DFT results

Compound  Symmetry  Case  Method  Remark  Result
In₆SSe₃Te₂  Cm, No. 8  2D form, 2-layer stack  PBE+D3  doubtful  E_vac − E_CBM 4.22 eV
B₄LuTi  Immm, No. 71  -  MACE-MPA-0 (machine-learned potential)  -  polycrystalline transverse sound velocity 5.543 km s⁻¹; Debye temperature Θ_D from the average sound velocity 843.7 K
ordered Ni₂Ge₀.₅Si₀.₅  Pmn2₁, No. 31  -  PBEsol  -  volume 11.0 Å3/atom
GeC  R-3m  (11-20) surface, 9.8 Å film  PET-OMat-S (machine-learned potential)  -  surface energy per unit area 1.49 J/m^2
Ga2AlBi3  P3m1  neutral Bi-on-Ga antisite (site 2 of 2), 24-atom cell, from the pure elements  SevenNet-0 (machine-learned potential)  -  formation enthalpy 0.36 eV
tungsten digermanide (WGe₂)  I4/mmm, No. 139  -  PBEsol  -  ΔE_f -0.04 eV atom⁻¹
TiTaAl4  P2/m  (100) surface, 18.1 Å film  LDA  -  work function φ 4.33 eV
dicesium trisulfide (Cs₂S₃)  Cmc2₁, No. 36  -  PET-MAD-S 1.6 (machine-learned potential)  -  ΔE_f -1.03 eV atom⁻¹